DFT results

orthorhombic Hg<sub>3</sub>MgS<sub>3</sub>Te (space group Pmn2<sub>1</sub>) by PET-OMat-S+D3(BJ) (machine-learned potential) -> formation enthalpy -0.44 eV/atom
Nb2VMoC4 (space group R3m) by DFT (PBEsol) -> formation enthalpy -0.41 eV/atom
hexagonal Zn<sub>4</sub>Au<sub>2</sub>GeSi (space group P-6m2) by AM05 (remark: doubtful: it includes the strain energy of another functional's geometry) -> formation enthalpy 0.12 eV/atom
monoclinic Te<sub>2</sub>PtS<sub>6</sub> (space group C2/m) by PET-OMat-S+D3(BJ) (machine-learned potential) -> formation enthalpy -0.17 eV/atom